Computed values

Task: estimate the MACE-MPA-0 (machine-learned potential) result for Ba2Au4SiGeS4Se4 in P2.
Answer: cell volume per atom 28 A^3/atom

Q: What does r2SCAN give for A15 Nb3Te?
A: The cell volume per atom is 18 A^3/atom.

Q: What does r2SCAN give for ZrCuAgSi2 in F222, No. 22?
A: The cell volume per atom is 16 A^3/atom.

Task: estimate the PBEsol result for CsAgSnCl6 in P312, No. 149.
Answer: cell volume per atom 33 A^3/atom